Computed values

## ZnPbTe2 in R3m, rhombohedral, -2% biaxial strain in the (0001) plane
LDA results
atomic volume: 32.2 Å³ per atom

## TaSe2 in Fmm2, orthorhombic, -2% biaxial strain in the (010) plane
r2SCAN+D3(BJ) results
lattice constant a: 3.388 angstrom
b lattice parameter: 13.10 angstrom
c-axis length: 5.835 angstrom
crystal density: 8.693 g/cm³
mean distance to the closest neighbouring atom: 2.573 angstrom
minimum first-shell coordination distance d_min of Se: 2.573 angstrom
measured: unstrained TaSe2 (2H, P63/mmc): density = 8.66 g/cm³

## ZnSc2Sb4 in P-4m2, tetragonal, -1.6% biaxial strain in the (001) plane
PBEsol results
atomic volume: 23.1 Å³ per atom

## CuAuLa2 in Pmc2_1, orthorhombic
r2SCAN results
N(E) within ~0.2 eV of EF: 0.674 states/eV per atom

## Ag6SrAs2 in P4/mmm, tetragonal, at 6 GPa
vdW-DF2 results
N(E) within ~0.2 eV of EF: 0.318 states/eV per atom

## Al3Ga2NiZr3 in P-62m, hexagonal
PBEsol results
formation energy: -0.66 eV per atom

## C10H14O4Pt in P-1, triclinic, at 2 GPa
HISS results
calculated min. direct gap: 4.011 eV

## Hf5MnCo4 in P4/mmm
r2SCAN results
formation energy: -0.35 eV per atom

## Sc3As2S in P6_3/mmc, hexagonal
r2SCAN results
crystal density: 4.406 g/cm³
mean distance to the closest neighbouring atom: 2.683 angstrom
lattice constant a: 3.813 angstrom
c-axis length: 18.96 angstrom
mean bond length between the S site and its 6 nearest neighbours: 2.756 angstrom

## MnHf2Mg2 in I4/mmm, tetragonal
v2-sregTM results
remark: doubtful
N(E) within ~0.2 eV of EF: 0.624 states/eV per atom

## SnSr3S in Pm-3m, cubic
BEEF-vdW results
atomic volume: 37.0 Å³ per atom

## Sn3In3Ni4Sb2 in R3m, rhombohedral
HSE03 results
calculated energy band gap: 0.00 eV